{"formula": "tetragonal Ga4 Sm9", "sg": "#87", "xc": "DFT (r2SCAN)", "E_form [eV per atom]": -0.46}
{"formula": "Pb2HgF6", "sg": "Immm", "xc": "DFT (r2SCAN)", "asymmetry parameter of the electric field gradient at Pb": 0.05, "Vzz(Hg) [×10²¹ V/m²]": 5.67, "asymmetry parameter of the electric field gradient at Hg": 0.84, "size of the Hg NMR quadrupolar coupling CQ [MHz]": 53.0, "highest-frequency Hg NQR line [MHz]": 29.5}
{"formula": "CaBi2HfO6", "sg": "R3", "case": "Cr on Hf's site, in the growth that favours it most", "xc": "r²SCAN with HSE06 band edges", "remark": "further charges may be stable", "formation energy with the Fermi level at midgap [eV]": 0.11}
{"formula": "CoNi12Sb3", "sg": "P4/mmm", "xc": "r²SCAN with spin–orbit coupling", "Co orbital moment for magnetization along the c axis [Bohr magnetons]": 0.089, "mL(Co) with spins along the a direction [Bohr magnetons]": 0.080}
{"formula": "monoclinic Ag1 F6 Ir1", "sg": "#12", "xc": "DFT (r2SCAN)", "asymmetry parameter of the electric field gradient at Ag": 0.11, "Vzz(Ir) [×10²¹ V/m²]": 35.6, "asymmetry parameter of the electric field gradient at Ir": 0.35, "size of the Ir NMR quadrupolar coupling CQ [MHz]": 703, "highest-frequency Ir NQR line [MHz]": 359}
{"formula": "orthorhombic Ca2 Cl1 O4 V1", "sg": "#57", "case": "antisite chlorine on the oxygen sublattice, 8e site at (0.46, 0.23, 0.62), most favorable growth conditions for the defect", "xc": "r²SCAN with HSE06 band edges", "remark": "further charges may be stable", "formation energy with the Fermi level at midgap [eV]": 1.24}
{"formula": "tetragonal Ga2 Ir2 Zn1", "sg": "#127", "case": "193Ir Mössbauer spectrum", "xc": "DFT (r2SCAN)", "Ir quadrupole splitting [mm/s]": -2.39, "Vzz(Ir) [×10²¹ V/m²]": -14.6, "asymmetry parameter of the electric field gradient at Ir": 0.62}
{"formula": "orthorhombic Ca3 Cu1 Pt1", "sg": "#59", "xc": "DFT (r2SCAN)", "Vzz(Pt) [×10²¹ V/m²]": 13.4, "asymmetry parameter of the electric field gradient at Pt": 0.35}
{"formula": "MoN on c-BN(001)", "xc": "DFT (r2SCAN)", "interfacial energy γ [J/m2]": 1.74}
{"formula": "orthorhombic Ca1 Cu2 O3", "sg": "#65", "xc": "DFT (r2SCAN)", "lowest magnon velocity [km/s]": 8.7}
{"formula": "tetragonal tin(IV) fluoride (001) covered by tetragonal bismuth oxyselenide (101)", "xc": "r²SCAN+rVV10 with HSE06 band edges", "remark": "this method missed its lab check", "electron barrier from SnF4 into Bi2O2Se [eV]": 0.52}
{"formula": "tetragonal Ag2 Pd9 V1", "sg": "#123", "xc": "r²SCAN with spin–orbit coupling", "V orbital moment for magnetization along the c axis [Bohr magnetons]": 0.014, "mL(V) with spins along the a direction [Bohr magnetons]": 0.023}
{"formula": "orthorhombic Ag1 Bi1 Ca2 S4", "sg": "#42", "case": "vanadium atom occupying a calcium lattice site", "xc": "DD-RSH-CAM", "charge-state transition level (+1/0) referenced to the VBM [eV]": 0.08, "charge-state transition level (+1/0) under the CBM [eV]": 1.34}
{"formula": "monoclinic La3 N1 P1", "sg": "#11", "xc": "r²SCAN+rVV10", "resistivity × MFP, worst axis [×10⁻¹⁶ Ω m²]": 183}
{"formula": "LiTa3O8", "sg": "C2/c", "xc": "DFT (r2SCAN)", "lattice vibrational entropy at 298 K [J/(mol K)]": 226, "lattice vibrational entropy at 1000 K [J/(mol K)]": 547}
{"formula": "cubic B3 Ba4 N6 Na1", "sg": "#229", "case": "electrons", "xc": "HSE06 with spin–orbit coupling", "peak τ-scaled power factor σS²/τ at 600 K [×10¹⁰ W/(m K² s)]": 35, "peak τ-scaled power factor σS²/τ at 900 K [×10¹⁰ W/(m K² s)]": 64}